Formula, System, Functional, Remark, Bader atomic charge Q of the attacked tungsten centre [e], Bader effective charge of the departing O atom [e]
amorphous WO3, "reaction W-O + NH3 → W-NH2 + H-O of one molecule with one W-O bond, at one 1.93 Å bond picked as typical, with the attacked W bonded to 6 O, and the leaving O to 2 W at an angle of 109° to the bond, before the molecule comes", r2SCAN+rVV10, "a learned potential made the glass; its cells are open ones, with large voids", 3.07, -1.04